## orthorhombic RuCo$_{2}$Ni in Pmm2
GGA-PBE results
net magnetic moment: 0.95 μB/atom

## CoNiSi4 in P4/nmm
GGA-PBEsol results
lattice constant a: 3.773 Å
lattice constant c: 10.74 Å
density: 4.993 g/cm³
mean distance to the nearest neighbour: 2.297 Å
shortest distance from Ni to its first shell of neighbours: 2.307 Å
longest distance from Ni to its first shell of neighbours: 2.349 Å

## MoSTe in R3m, +2.4% biaxial strain in the (0001) plane
r²SCAN+rVV10 results
volume: 22.1 Å³/atom

## trigonal In$_{5}$GaN$_{6}$ in P3m1, -3% uniaxial strain parallel to [11$\bar{2}$0]
r²SCAN+rVV10 results
remark: doubtful: the gap is so narrow that the bands may be crossed or inverted
calculated smallest direct gap: 0.037 eV

## Mo3Ag in Pm-3m
EAM (force field) results
lowest optical phonon at the zone centre (negative if imaginary): 130.8 cm⁻¹

## trigonal Ti$_{3}$Mo$_{3}$C$_{4}$Si$_{2}$ in P3m1
GGA-PBEsol results
volume: 11.7 Å³/atom

## rhombohedral AgSn in R$\bar{3}$m
r²SCAN results
density of states within about 0.2 eV of the Fermi level: 0.321 states/eV per atom
energy relative to the P3m1 structure: -56.35 meV/atom

## rhombohedral InGaAs$_{2}$ in R$\bar{3}$m, -0.8% isotropic strain within the (0001) plane
GGA-PBE results
strain normal to the (0001) plane: 1.103 %